DFT results

hybrid DFT (HSE06) run on HfBaN2 (P4/nmm, no. 129), point defect V(Hf) finished: transition level ε(-3/-1) measured from the VBM = 1.17 eV, transition level ε(-3/-1) measured down from the CBM = 1.11 eV, transition level ε(-4/-3) measured from the VBM = 1.73 eV, transition level ε(-4/-3) measured down from the CBM = 0.56 eV
r2SCAN with HSE06 band edges run on NbKS2 (P6_3/mmc, no. 194), point defect V(Nb) (remark: further charges may be stable) finished: transition level ε(-1/0) measured from the VBM = 0.23 eV, transition level ε(-1/0) measured down from the CBM = 1.05 eV, transition level ε(-2/-1) measured from the VBM = 0.91 eV, transition level ε(-2/-1) measured down from the CBM = 0.37 eV